First-principles data

## V2ZnO4 (#88)
r²SCAN+U results
single-axis rms displacement u_rms (Zn, 298 K): 0.072 Å
single-axis rms displacement u_rms (V, 298 K): 0.062 Å
single-axis rms displacement u_rms (O, 298 K): 0.070 Å

## PtMnNi2O8 (#10)
r²SCAN+U results
single-axis rms displacement u_rms (Ni, 298 K): 0.058 Å
single-axis rms displacement u_rms (Mn, 298 K): 0.063 Å
single-axis rms displacement u_rms (Pt, 298 K): 0.055 Å
single-axis rms displacement u_rms (O, 298 K): 0.078 Å

## double perovskite UZnSr2O6
r²SCAN results
single-axis rms displacement u_rms (Sr, 298 K): 0.092 Å
single-axis rms displacement u_rms (Zn, 298 K): 0.081 Å
single-axis rms displacement u_rms (U, 298 K): 0.063 Å
single-axis rms displacement u_rms (O, 298 K): 0.099 Å

## CuYBaTe3 (#63)
r²SCAN+rVV10 results
single-axis rms displacement u_rms (Ba, 298 K): 0.121 Å
single-axis rms displacement u_rms (Y, 298 K): 0.103 Å
single-axis rms displacement u_rms (Cu, 298 K): 0.140 Å
single-axis rms displacement u_rms (Te, 298 K): 0.103 Å

## Ba3Li2NaH9 (#164)
r²SCAN results
single-axis rms displacement u_rms (Na, 298 K): 0.101 Å
single-axis rms displacement u_rms (Li, 298 K): 0.118 Å
single-axis rms displacement u_rms (Ba, 298 K): 0.098 Å
single-axis rms displacement u_rms (H, 298 K): 0.171 Å

## BaBiBO4 (barium bismuth oxyborate) (#11)
r²SCAN results
single-axis rms displacement u_rms (Ba, 298 K): 0.097 Å
single-axis rms displacement u_rms (Bi, 298 K): 0.100 Å
single-axis rms displacement u_rms (B, 298 K): 0.096 Å
single-axis rms displacement u_rms (O, 298 K): 0.106 Å

## ZnSr2AsP (#36)
r²SCAN+rVV10 results
single-axis rms displacement u_rms (Sr, 298 K): 0.105 Å
single-axis rms displacement u_rms (Zn, 298 K): 0.131 Å
single-axis rms displacement u_rms (As, 298 K): 0.099 Å
single-axis rms displacement u_rms (P, 298 K): 0.097 Å

## Ru4YLaP4 (#123)
r²SCAN results
single-axis rms displacement u_rms (La, 298 K): 0.084 Å
single-axis rms displacement u_rms (Y, 298 K): 0.077 Å
single-axis rms displacement u_rms (Ru, 298 K): 0.064 Å
single-axis rms displacement u_rms (P, 298 K): 0.070 Å